{"compound": "NbGe2", "space_group": "P3212", "system": "Bi_Ge, 1 in every 18 substituted", "method": "hybrid DFT (HSE06)", "energy of substitution [eV]": 1.9}
{"compound": "MgZrPtAg", "space_group": "F-43m", "system": "Ti_Zr, 1 in every 8 substituted", "method": "hybrid DFT (HSE06)", "remark": "doubtful: it includes the strain energy of another functional's geometry", "energy of substitution [eV]": 0.5}
{"compound": "LaCuO3", "space_group": "R-3c", "system": "Mo substituting for Cu, 1 in 8", "method": "BEEF-vdW", "remark": "doubtful: it includes the strain energy of another functional's geometry", "energy of substitution [eV]": -6.6}
{"compound": "Sc4Rh7Ge6", "space_group": "Im-3m", "system": "Mg substituting for Sc, 1 in 8", "method": "DFT-PBEsol", "energy of substitution [eV]": 1.5}
{"compound": "δ-Al3Ni2", "space_group": "P-3m1", "system": "Si substituting for Ni, 1 in 18", "method": "DFT (LDA)", "remark": "doubtful: it includes the strain energy of another functional's geometry", "energy of substitution [eV]": 1.7}
{"compound": "Ca2IrPt3Si4", "space_group": "C222", "system": "Zr substituting for Ca, 1 in 6", "method": "rMS-RPBEl", "remark": "doubtful: it includes the strain energy of another functional's geometry", "energy of substitution [eV]": -0.1}
{"compound": "Hf4NiSn", "space_group": "P4/mcc", "system": "Ge_Sn, 1 in every 4 substituted", "method": "rev-vdW-DF2", "remark": "doubtful: it includes the strain energy of another functional's geometry", "energy of substitution [eV]": -1.0}
{"compound": "Mg2SnSiP4", "space_group": "I-4", "system": "Ge substituting for Sn, 1 in 8", "method": "hybrid DFT (HSE06)", "energy of substitution [eV]": 0.1}
{"compound": "Sc4InAlN6", "space_group": "P2/m", "system": "Ga_Al, 1 in every 4 substituted", "method": "PET-OMat-S (machine-learned potential)", "energy of substitution [eV]": 2.0}
{"compound": "cubic Laves phase TiCr2", "system": "Zr_Cr, 1 in every 16 substituted", "method": "DFT (r2SCAN)", "energy of substitution [eV]": 1.7}
{"compound": "TaW2Mo3", "space_group": "P4/mmm", "system": "Ti_Ta, 1 in every 4 substituted", "method": "DFT-PBEsol", "remark": "doubtful", "energy of substitution [eV]": -0.2}
{"compound": "rhombohedral MoB2", "system": "Re_Mo, 1 in every 8 substituted", "method": "PET-OMat-S (machine-learned potential)", "energy of substitution [eV]": 0.8}
{"compound": "Zr4BN2", "space_group": "Cmcm", "system": "O_N, 1 in every 12 substituted", "method": "hybrid DFT (HSE06)", "energy of substitution [eV]": -1.6}
{"compound": "Cd2HgTe3", "space_group": "Cc", "system": "Al_Hg, 1 in every 6 substituted", "method": "TM", "remark": "doubtful: it includes the strain energy of another functional's geometry", "energy of substitution [eV]": 0.1}
{"compound": "CrAlF6", "space_group": "P-31c", "system": "Hg_Al, 1 in every 6 substituted", "method": "GAM", "remark": "doubtful: it includes the strain energy of another functional's geometry", "energy of substitution [eV]": 8.5}
{"compound": "HfTaGaC", "space_group": "P-3m1", "system": "In substituting for Ga, 1 in 8", "method": "optPBE-vdW", "remark": "doubtful: it includes the strain energy of another functional's geometry", "energy of substitution [eV]": 0.6}